At the transition-state theory on HSE06-D3(BJ)//r2SCAN+rVV10 with a ωB97M-V cluster correction level, the etch step (*Si)(*SiH)2Si(OCH3) + HF(g) → (*Si)(*SiH)SiF(OCH3) + *SiH2 (HF breaking the Si-Si chain bond) on (110) surface of silicon with every outermost atom terminated by a single hydrogen atom (1.25 nm² surface cell) (remark: r2SCAN+rVV10 missed its lab check on barriers) shows a log10 of the rate of passage through the TS in s⁻¹ per free site from the gas-phase reactant at 1 Torr and 25 °C of -24.6, a log10 of the rate of passage through the TS in s⁻¹ per free site from the gas-phase reactant at 1 Torr and 250 °C of -12.8, a log10 of the rate of passage through the TS in s⁻¹ per free site from the gas-phase reactant at 1 Torr and 600 °C of -6.5, a log10 of the elementary-step rate constant in s⁻¹ from the adsorbed state at T = 25 °C of -18.7 and a log10 of the elementary-step rate constant in s⁻¹ from the adsorbed state at T = 250 °C of -5.3.
According to transition-state theory on HSE06-D3(BJ)//r2SCAN+rVV10 with a ωB97M-V cluster correction, the etch step (*Ge)SiH2(OH) + HCl(g) → *GeH + SiH2Cl(OH)(g) (HCl breaking the last Si-Ge back bond) on (111) surface of germanium with every outermost atom terminated by a single hydrogen atom (1.25 nm² surface cell) (remark: r2SCAN+rVV10 missed its lab check on barriers) has a log10 of the rate of passage through the TS in s⁻¹ per free site from the gas-phase reactant at 1 Torr and 25 °C of -18.3, a log10 of the rate of passage through the TS in s⁻¹ per free site from the gas-phase reactant at 1 Torr and 250 °C of -9.5, a log10 of the rate of passage through the TS in s⁻¹ per free site from the gas-phase reactant at 1 Torr and 600 °C of -4.6, a log10 of the elementary-step rate constant in s⁻¹ from the adsorbed state at T = 25 °C of -12.8, a log10 of the elementary-step rate constant in s⁻¹ from the adsorbed state at T = 250 °C of -2.1 and a log10 of the elementary-step rate constant in s⁻¹ from the adsorbed state at T = 600 °C of 3.6.